Computed values

- La2InSn [P4/mmm], fixed La2InGa cell: HSE06 lowest optical phonon at the zone centre (negative if imaginary) 58.95 cm⁻¹
- AuGeSb [P2_13]: r2SCAN lowest optical phonon at the zone centre (negative if imaginary) 60.32 cm⁻¹